Computed values

## a-InGaZnO$_4$ (low density, 4.75 g/cc), In atom (neighbours O at 2.04, 2.09, 2.09 and 2.52 Å; H at 1.75 Å; nearest metal Zn at 3.05 Å; 1.75 Å from the defect) at an O vacancy holding two H (charge 0; as two H on metals; the missing O was bonded to 1 In, 1 Ga and 1 Zn; nearest metals Ga at 2.0 Å, Zn at 2.2 Å, In at 2.2 Å, Ga at 3.0 Å and Zn at 3.7 Å)
LAK ΔSCF on r2SCAN geometries results
remark: not checked against measurements; a learned potential made the glass
core-level In 3d binding-energy shift (relative to its element's mean in the defect-free film): 0.11 eV

## a-SiO$_2$ slab with 4.1 surface OH per nm², tetraisopropoxohafnium adsorbed on a full inhibitor layer of bis(dimethylamino)dimethylsilane (bound by SiMe2(NMe2)2 + H* → SiC4H12N* + C2H7N; 2.1 per nm²), 1.45 nm² cell
HSE06-D3(BJ)//r2SCAN+rVV10 results
remark: not checked against measurements; one patch of a glass that a learned potential made; the slab has a lower form
molecular adsorption energy (negative if bound): -1.01 eV